{"formula": "ScIn2Ga2N5", "sg": "R3m", "case": "neutral O interstitial, 30-atom cell, from the pure elements", "xc": "r2SCAN+rVV10", "defect formation enthalpy ΔH_f [eV]": 0.2}